DFT results

We ran PBEsol with a finer k-mesh on r2SCAN+rVV10 geometries on a capacitor stack at 0 V (film: wurtzite Al0.67Sc0.33N (0001), both electrodes: Zr-terminated ZrB2 (0001)) (8-cation-layer monodomain film, minority cations ordered in zigzag chains, sharp interfaces, AlB2-structure ZrB2 electrodes strained to the film lattice) (remark: the same calculation in r2SCAN+rVV10 missed its lab check; carriers spilled into the film in r2SCAN+rVV10, so barriers and fields reflect a pinned band edge, not the interface; includes any change in the interface's bonding) and found that its electron barrier with polarization pointing away from the electrode minus that with it pointing toward the electrode is -1.30 eV.
We ran r2SCAN+rVV10 on a Si atom (bonded to 3 H and Cl, and to 2 Cu of the surface) of intact adsorbed SiH3Cl on pristine copper (111) substrate (adsorption density 1.14 nm⁻²) (remark: at best metastable, as a reacted form is lower) and found that its shortest Si–H bond length is 1.48 Å, its longest Si–H bond length is 1.70 Å, its internuclear distance of the silicon-chlorine bond is 2.11 Å, its closest Si–Cu contact distance to the surface is 2.30 Å, its maximum Si–Cu bond distance to the substrate is 2.31 Å and its vertical distance above the highest heavy atom of the adsorbate-free surface is 2.0 Å.